DFT results

Calculations on the etch step (*N)2SiF2 + CHF3(g) → (*N)SiF3 + *N(CHF2) (CHF3 breaking the Si-N back bond; once the site has reacted with 1 HF; the site also has a dative bond to *NH2) on NH₂/NH-terminated β-Si₃N₄(0001) (6.0 NH₂/nm², 6.0 NH/nm²) (1.50 nm² surface cell) with transition-state theory on r2SCAN+rVV10 (remark: this method missed its lab check on barriers) yield a log10 reaction rate (s⁻¹ per free site, from gas, 1 Torr, 25 °C) of -42.3, a log10 reaction rate (s⁻¹ per free site, from gas, 1 Torr, 250 °C) of -23.8, a log10 reaction rate (s⁻¹ per free site, from gas, 1 Torr, 600 °C) of -13.7, a log10 k (k in s⁻¹, reaction from the adsorbed state, 25 °C) of -39.6, a log10 k (k in s⁻¹, reaction from the adsorbed state, 250 °C) of -17.9 and a log10 k (k in s⁻¹, reaction from the adsorbed state, 600 °C) of -6.3.
With PBEsol, we obtain for the band of the O-H stretch of hydrogen-bonded OH bonded to Si (the higher in wavenumber of 2 such; one mode per cell) at the reacting site before the step O-H* + Si(nPr)(OMe)3 → O-Si(OMe)3* + C3H8 on a-SiO₂ surface at a coverage of 4.1 OH/nm² (cell area 1.5 nm²) (remark: one small patch, and a learned potential made the glass) a d_avg of the bonds involved in the stretching mode of 0.991 Å.